Computed values

With r²SCAN+U+rVV10, we obtain for CoBrCl (I2$_1$2$_1$2$_1$, No. 24) a largest altermagnetic splitting of 0.34 eV, a mean altermagnetic splitting of 0.067 eV and a lead of the best altermagnetic order over the best other of 5.4 meV per magnetic atom.
With DFT (r2SCAN), we obtain for RbMn$_2$I$_3$Br$_2$ (C2, No. 5) a largest altermagnetic splitting of 0.14 eV, a mean altermagnetic splitting of 0.026 eV and a lead of the best altermagnetic order over the best other of 0.1 meV per magnetic atom.
Calculations on LiNiCoF$_5$ (C2/c, No. 15) with r²SCAN+U yield a largest altermagnetic splitting of 0.16 eV, a mean altermagnetic splitting of 0.030 eV and a lead of the best altermagnetic order over the best other of 2.1 meV per magnetic atom.
Calculations on LiMn$_2$AgSb$_2$ (P4$_2$22, No. 93) with DFT (r2SCAN) yield a largest altermagnetic splitting of 0.36 eV, a mean altermagnetic splitting of 0.090 eV and a lead of the best altermagnetic order over the best other of 7.5 meV per magnetic atom.
With DFT (r2SCAN), we obtain for GaCrSe$_3$ (Pnma, No. 62) a largest altermagnetic splitting of 0.14 eV, a mean altermagnetic splitting of 0.017 eV and a lead of the best altermagnetic order over the best other of 1.3 meV per magnetic atom.
With r²SCAN+U, we obtain for Fe(OH)$_2$F (Cc, No. 9) a largest altermagnetic splitting of 0.20 eV, a mean altermagnetic splitting of 0.048 eV and a lead of the best altermagnetic order over the best other of 38.8 meV per magnetic atom.
With r²SCAN+U+rVV10, we obtain for Li$_2$MnBr$_4$ (I4$_1$/amd, No. 141) a largest altermagnetic splitting of 0.25 eV, a mean altermagnetic splitting of 0.029 eV and a lead of the best altermagnetic order over the best other of 1.0 meV per magnetic atom.
Calculations on Ba$_2$NbMoO$_6$ (P4$_2$/mmc, No. 131) with r²SCAN+U yield a largest altermagnetic splitting of 0.61 eV, a mean altermagnetic splitting of 0.066 eV and a lead of the best altermagnetic order over the best other of 20.8 meV per magnetic atom.
With r²SCAN+U+rVV10, we obtain for MnCl$_2$ (Pbcn, No. 60) a largest altermagnetic splitting of 0.26 eV, a mean altermagnetic splitting of 0.050 eV and a lead of the best altermagnetic order over the best other of 9.5 meV per magnetic atom.
Calculations on Na2Mn2OSe2 (I4/mmm) with r²SCAN+rVV10 yield a largest altermagnetic splitting of 1.32 eV, a mean altermagnetic splitting of 0.576 eV and a lead of the best altermagnetic order over the best other of 0.5 meV per magnetic atom.
Calculations on MgMn$_4$Se$_5$ (I$\bar{4}$, No. 82) with r²SCAN+rVV10 yield a largest altermagnetic splitting of 0.24 eV, a mean altermagnetic splitting of 0.071 eV and a lead of the best altermagnetic order over the best other of 2.9 meV per magnetic atom.
Calculations on perovskite NaMnF$_3$ with r²SCAN+U yield a largest altermagnetic splitting of 0.02 eV, a mean altermagnetic splitting of 0.002 eV and a lead of the best altermagnetic order over the best other of 3.3 meV per magnetic atom.